trigonal KMnVF6 in P312 by SevenNet-0 (machine-learned potential) → lowest optical phonon at the zone centre (negative if imaginary) 88.87 cm⁻¹